Q: What does scalar-relativistic PBE0 give for a pair of neutral Li and Ge atoms in vacuum (zero of energy at infinitely separated atoms, lowest electronic state obtained) (remark: not checked against measurements)?
A: The V(r = 0.7 Å) is 79.07 eV, the V(r = 0.8 Å) is 48.77 eV, the V(r = 0.9 Å) is 31.33 eV, the V(r = 1 Å) is 20.90 eV, the V(r = 1.1 Å) is 14.34 eV and the V(r = 1.2 Å) is 9.998 eV.

Q: What does scalar-relativistic MP2 give for an isolated pair of neutral Ar and Cr atoms (lowest electronic state found, relative to the separate atoms) (remark: not checked against measurements; less sure, as one determinant describes the pair poorly)?
A: The V(r = 1.5 Å) is 11.69 eV.